Formula, Space group, Method, Remark, Magnetization M [Bohr magnetons per atom]
Sm2Ho3Si4, P21/c, r2SCAN, 4f moments left out; the magnetic order is undecided, 0.10
La4Bi2O9, P1, HSE06, -, 0.00
Sc4HgS2, #63, r2SCAN, -, 0.00
LaIr2Zn4, #136, r2SCAN, -, 0.00
MgMn3Cr8O16, #115, r2SCAN+U, the magnetic order is undecided, 0.11
Ag2NiMnO4, #10, r2SCAN+U, -, 0.00
YMo2Al4, I4/mmm, r2SCAN, -, 0.00
TbHTe, #187, r2SCAN, 4f moments left out, 0.00
K2AgP, #63, r2SCAN, -, 0.00
Cu3SiO4, I-42m, r2SCAN+U, -, 0.00
AlAs, Cmcm, r2SCAN, -, 0.00
Ru5CuAl6, Immm, r2SCAN, -, 0.00
MgZn2S3, #36, HSEsol, -, 0.00
Ga2TeS2, #109, rev-vdW-DF2, -, 0.00
NaNiCo3O8, #12, r2SCAN+U, -, 0.00
MoRu2, #12, r2SCAN, -, 0.00
InAsF6, #148, r2SCAN+rVV10, -, 0.00
AgZn6Ga6, Immm, r2SCAN, -, 0.00
Fe2GeO4, Fd-3m, r2SCAN+U, -, 0.00
Pd3Te4, #164, r2SCAN+rVV10, -, 0.00
Ca3Ir4Ge4, I-43m, r2SCAN, -, 0.00
K2AgNbS4, #70, r2SCAN, -, 0.00
Na2LiAu4, #166, r2SCAN, -, 0.00
Ti4PN3, P63/mmc, r2SCAN, -, 0.00